DFT results

| Compound | Space group | System | Theory | Remark | Result |
|---|---|---|---|---|---|
| vacancy-compensated Ba-doped HfO₂ (monoclinic, P21/c) with 6.25% Ba on cation sites and 3.12% vacancies on O sites | - | zero external stress, random alloy modelled by one Hf₃₀Ba₂O₆₂ SQS | r²SCAN+rVV10 | - | mean static dielectric constant at fixed strain 18.5; lowest principal static dielectric constant at constant strain 15.5; intermediate principal static dielectric constant (strain-clamped) 18.6; maximum principal static dielectric constant, strain-clamped 21.6 |
| HfO₂(-111) (monoclinic, clean surface) | - | gain peak (mostly the antisymmetric deformation of CH3 bonded to Si) in the infrared difference spectrum (after less before, reacting groups only, field normal to the surface, 20 cm-1 line width) of the step SiMe3(NMe2) → SiMe3* + NMe2*, simulation cell of 1.3 nm² | r²SCAN+rVV10 | not checked against measurements; the product may have lower forms | increase in I_IR per cell, reported as one line of the same peak amplitude 5.3 km/mol |
| Cu(111) (clean) | - | gain peak (mostly the C-H stretch of CH bonded to two C) in the infrared difference spectrum (after less before, reacting groups only, field normal to the surface, 20 cm-1 line width) of the step aniline → NHPh* + H* (aniline dissociates at a bond to H), simulation cell of 0.9 nm² | r²SCAN+rVV10 | not checked against measurements; the product may have lower forms | increase in I_IR per cell, reported as one line of the same peak amplitude 2.1 km/mol |
| aqueous conversion of [Zn(C3H5O3)(H2O)5]⁺ (octahedral, singlet, ligand bound by 1 carboxyl O, protonated at alcohol O) to [Zn(C3H5O3)(H2O)3]⁺ (trigonal bipyramidal, singlet, ligand bound by 1 alcohol OH and 1 carboxyl O, protonated at coordinated alcohol O) | - | balanced by liquid water; ligand, in any protonation state: L-lactate | r²SCAN-D4/SMD//B3LYP-D4 with no outer waters | not checked against measurements | standard Gibbs free energy change at 25 °C 7.5 kJ/mol |
| the gas-phase ion-pair formation e⁻ + AsCl2(OEt) → AsCl(OEt)⁺ + Cl⁻ + e⁻ | - | - | B2GP-PLYP-D3(BJ)//ωB97X-D3(BJ) | not checked against measurements | 0 K thermochemical threshold energy 7.40 eV |
| gadolinium-doped wurtzite GaN (16.7% of cation sites) | - | (0001) film, +3% epitaxial strain, one Ga₄₀Gd₈N₄₈ SQS supercell | r²SCAN+rVV10 | - | crystal volume per cation-sublattice site 25.59 Å³; c-to-a ratio 1.519; mean u parameter 0.3919; mean of the two in-plane normal stresses (positive in tension) 9.0 GPa |
| gaseous [InCl2(OtBu)]2 | - | - | PBE0-D3(BJ) | - | dipole moment 0.06 D; ε_HOMO -8.79 eV; theoretical E_LUMO − E_HOMO 6.64 eV; zero-point correction 675.0 kJ/mol; entropy at 298 K and standard pressure 687 J/(mol K); harmonic vibrational frequency of the most intense IR band 941 cm-1 |
| MgO | Fm-3m | 1/2[1-10](110) slip | PBEsol on r²SCAN geometries | not checked against measurements | γ_us (normal relaxation only) 1055 mJ/m² |
| amorphous InGaZnO4 of low density (5.53 g/cm³) | - | O atom (bonded to 1 In and 2 Ga; 2.82 Å from the defect) at interstitial H (charge +1; as a hydroxyl; nearest metals Ga at 2.3 Å, Zn at 2.6 Å, Zn at 2.7 Å, Ga at 2.9 Å and In at 3.1 Å) | r2SCAN | such values missed their lab check; a learned potential made the glass | ¹⁷O C_Q 3.62 MHz; quadrupolar asymmetry parameter η_Q 0.32 |
| cubic AsGa | - | (N_As + V_Ga) complex, charge -1, spin 1, about Cs symmetry, nucleus: As with 3 Ga at 2.44 to 2.47 Å, 3.61 Å from the atom with the most spin | DD-PBE0 on HSE06 geometries | - | ⁷⁵As nuclear quadrupole coupling constant 40.6 MHz; integrated spin magnetization in the atom's Voronoi volume 0.230 electrons |
| C6* chain scission to CCCCC* and C* over Si-terminated TaSi₂(10-12) | - | chain-C6: a chain of bare carbon atoms | rev-vdW-DF2 | not checked against measurements; the surface itself rearranges | energy of reaction with all species adsorbed separately 0.91 eV |
| intermediate in the aqueous cleavage of the Ge-Ge bond of GeH2(GeH3)-GeH3 (a cluster model of germanium) by OH⁻ | - | 3 further explicit waters, etchant at 1 mol/L, direct path with no adduct; at this point: with the bond broken and a new group on the center | ωB97M-V/SMD//B3LYP-D4 | - | IAO-derived charge of the germanium center 0.69 e; partial charge on the leaving germanium from intrinsic atomic orbital analysis -0.41 e; Wiberg bond order (WBO) of the new germanium–oxygen bond 0.73 |
| alpha-quartz O₂Si | - | (B_Si + Hf_Si) complex, charge state -1 | r2SCAN | such values missed their lab check | initial-state O 1s core-level shift ΔE_B with respect to the perfect crystal for the atom at 3.2 Å from the defect centre -1.23 eV; initial-state Si 2p core-level shift ΔE_B with respect to the perfect crystal for the atom at 3.2 Å from the defect centre -1.13 eV; initial-state Si 2p core-level shift ΔE_B with respect to the perfect crystal for the atom at 3.5 Å from the defect centre -1.14 eV; initial-state Si 2p core-level shift ΔE_B with respect to the perfect crystal for the atom at 3.7 Å from the defect centre -1.01 eV; initial-state Si 2p core-level shift ΔE_B with respect to the perfect crystal for the atom at 3.8 Å from the defect centre -1.23 eV; initial-state Si 2p core-level shift ΔE_B with respect to the perfect crystal for the atom at 4.1 Å from the defect centre -0.93 eV |
| sphalerite-type AlN with In occupying 16.7% of the cation sublattice | - | zero external stress, random alloy modelled by one Al₄₀In₈N₄₈ SQS | HSE06 on r²SCAN+rVV10 geometries | not checked against measurements | VBO vs. wurtzite phase, anion-site alignment -0.14 eV; conduction band minimum relative to that of the wurtzite phase, anion-aligned -0.21 eV |
| gaseous Al(CH3CH2CH2CH2)(CH3)2 | - | - | PBE0-D3(BJ) | - | electric dipole moment 0.90 D; ε_HOMO -6.97 eV; theoretical frontier orbital energy gap 6.67 eV; vibrational zero-point energy 505.6 kJ/mol; entropy S°(T) at T = 298 K 436 J/(mol K) |
| amorphous In-Ga-Zn oxide (In:Ga:Zn = 3:1:1) | - | O atom (bonded to 1 In, 1 Ga and 2 Zn; to 1 In, 1 Ga and 1 Zn without the defect; 2.78 Å from the defect) at an O vacancy (charge +2; the missing O was bonded to 2 In and 2 Zn; nearest metals Zn at 2.2 Å, In at 2.4 Å, In at 2.5 Å, Zn at 2.7 Å and Ga at 3.4 Å) | HSE06 on r²SCAN geometries | such values missed their lab check; a learned potential made the glass | ¹⁷O C_Q -2.75 MHz |
| Cd₃Lu | Cmcm | r²SCAN meta-GGA geometry, axes labelled b, a, c from longest to shortest | r²SCAN+SOC + Boltzmann transport with a constant relaxation time | the same calculation in r2SCAN missed its lab check on Hall coefficients for a constant mean free path; the mean Hall coefficient's sign depends on the scattering that is assumed | ordinary Hall coefficient R_0 at 295 K in a weak field parallel to a (negative for electron-like carriers) -1.16 ×10⁻¹⁰ m³/C; 295 K ordinary Hall coeff. (low field, B along b, − for electrons, + for holes) -0.557 ×10⁻¹⁰ m³/C; low-field ordinary Hall coefficient R_H at 295 K for B ∥ c -0.191 ×10⁻¹⁰ m³/C; directionally averaged low-field Hall coefficient R_0 at T = 295 K -0.637 ×10⁻¹⁰ m³/C |
| gas-phase DI process InH₃(CO) + e⁻ → CO + [InH₃]⁺ (loosely bound adduct of its fragments) + 2 e⁻ | - | - | r²SCAN-D4//ωB97X-D3(BJ) | not checked against measurements | 0 K thermochemical threshold energy 9.78 eV |
| missing O atom at the (100) 180° domain wall of ferroelectric orthorhombic ZrO₂ (space group Pca2₁) | - | no sign change of the tetragonal X_2⁻ mode, polar layers in register, net charge 0, defect at fractional position (0.25, 0.75, 0.25) of the nonpolar parent, O site with CN = 3, wall area 51 Å² per defect, wall migration by the shift-inside path (O stays in its cation tetrahedron) | r²SCAN on r²SCAN+rVV10 geometries | not checked against measurements; depends on the cell's width | domain-wall motion barrier without the defect, for the same wall area 0.182 eV |
| CH₂CC* dissociation into CH₂C* and C* on the Al-terminated Al₃Ti(110) surface | - | - | rev-vdW-DF2 | not checked against measurements | energy of reaction with all species adsorbed separately 0.49 eV |
| Ir on Ta's site in amorphous Ta36Si14N50 | - | mean over sites | RPBE on r²SCAN geometries | not checked against measurements; a learned potential made the glass; some hops differ from the host atom's; only 1 site gave a value; sites were chosen for an easy hop of the host's atom | dopant–vacancy pair binding energy, adjacent Ta vacancy, positive if attractive 0.00 eV |
| CH₃N(CH)NH₂(a) → CH₃NCH(a) + NH₂(a) on the rhodium (111) surface | - | - | RPBE//rev-vdW-DF2 | not checked against measurements | energy of reaction with all species adsorbed separately -1.35 eV |
| substitutional N on the O site in amorphous In-Ga-O (In:Ga = 1:5) | - | O site originally coordinated by four Ga atoms at 1.89, 1.93, 2.06 and 2.28 Å | DD-PBE0 | a learned potential made the glass; not checked against measurements, and a related check on crystals missed; one site in one model | incorporation energy of ½N₂ into the O vacancy (initial charge 0, final charge -1, Fermi energy at the CBM, negative if exothermic) -0.67 eV; incorporation energy of ½N₂ into the O vacancy (initial charge +2, final charge -1, Fermi energy at the CBM, negative if exothermic) -1.30 eV |
| gas-phase reaction WF5(NHMe) → WF5 + NHMe | - | - | ωB97M-V//PBE0-D3(BJ) | not checked against measurements | bond dissociation enthalpy, ΔH_298 303.5 kJ/mol; ΔG_r at 298 K and 1 bar 244 kJ/mol; ΔG_r at 500 K and 1 bar 204 kJ/mol; ΔG_r at 700 K and 1 bar 164 kJ/mol |
| bixbyite In2O3 | Ia-3 | N on O's site next to Zr on In's site, charge 0, on the In site with 6 O at 2.13 to 2.23 Å | r2SCAN | - | O Bader charge (one atom, 3.2 Å from the defect center) -1.29 e; O Bader charge (one atom, 3.4 Å from the defect center) -1.29 e; In Bader charge (one atom, 3.5 Å from the defect center) 1.93 e; O Bader charge (mean of 2 atoms, 3.6 Å from defect centre) -1.29 e; In Bader charge (one atom, 3.9 Å from the defect center) 1.93 e; O Bader charge (one atom, 4.4 Å from the defect center) -1.29 e |
| C(CH₃)CH₂CH₂CH₂CH₂ ring adsorbed on Ir(211) | - | - | rev-vdW-DF2 | - | minimum bond length from adsorbed-species hydrogen to surface iridium 1.95 Å; minimum bond length from adsorbed-species carbon to surface iridium 2.12 Å; maximum C–H bond distance in the adsorbate 1.16 Å; longest C-C bond length in the adsorbate 1.54 Å |
| MoO₂(CH₃)Br(a) → MoO₂Br(a) + CH₃(a) on the molybdenum (111) surface | - | - | rev-vdW-DF2 | - | r(Mo···C) of the scissile bond in the transition structure 2.83 Å; ν_imag of the transition state (magnitude, slab frozen) 152 cm-1; Bader charge on the adsorbate in the transition state (net) -2.21 e; ZPVE correction to the forward barrier height -0.01 eV |
| Σ5 (430)/(100)[001] asymmetric tilt grain boundary in bcc Ta | - | - | PBEsol | not checked against measurements | work of separation per unit area 4.03 J/m² |
| 4H-SiC | P63mc | F on C's site, 4H polytype, charge +2, spin 1/2, on the quasi-cubic site of C, about Cs symmetry, nucleus: F with 2 Si at 1.87 to 1.90 Å, part of the defect, 2.5 Å from the atom with the most spin | HSE06 | this charge is never the stable one; in a test radical the isotropic part was over 25% off the all-electron value | ¹⁹F principal hyperfine coupling constant (smallest in magnitude) 1867 MHz; intermediate-magnitude principal value of the ¹⁹F hyperfine tensor 1872 MHz; ¹⁹F principal hyperfine coupling constant (largest in magnitude) 2027 MHz; core-polarization contribution to the isotropic ¹⁹F hyperfine constant 10.3 MHz |
| gaseous GaMe2(NMe2) | - | name: (dimethylamido)dimethylgallium | r²SCAN-D4//ωB97X-D3(BJ) | not checked against measurements; the ion is at best metastable | AEA -0.07 eV; vertical detachment energy of the anion 0.67 eV |
| TiN(111)–Hf₀.₅Zr₀.₅O₂–TiN(111) sandwich structure with Hf₀.₅Zr₀.₅O₂ in the orthorhombic phase | - | Zr atom (bonded to 5 O at 2.08 to 2.72 Å and 3 Ti at 2.96 to 3.48 Å; 2.7 Å into the orthorhombic Hf0.5Zr0.5O2 from the electrode's outer plane that the polarization points towards) in a stack | LAK ΔSCF on r²SCAN geometries | atoms' shifts narrowly missed their lab check; one small model of the interface; the stack's own moments are left out; a final state screened by an electron from the metal, up to 1 eV under the poorly screened one; the oxide's binding energies are probably too high | Zr 3d core-level shift relative to the free ZrF₄ molecule (solid BE from E_F, molecular BE from E_vac) -10.14 eV |
| amorphous TiO₂ with 4.1×10¹⁴ OH/cm² | - | reaction Ru(tmm)(CO)3 → Ru(tmm)(CO)2* + CO (Ru(tmm)(CO)3 = tricarbonyl(trimethylenemethane)ruthenium) at a full inhibitor layer of pyridine (bound by pyridine + H* → C5H6N*; 1.4 per nm²), less one molecule per cell,, supercell area of 1.46 nm² | optB88-vdW//r²SCAN+rVV10 | not checked against measurements; one patch of a glass that a learned potential made | energy of the adsorbed products relative to the separated reactants 0.19 eV; reaction energy to the fully separated products, referenced to the separated reactants 0.53 eV |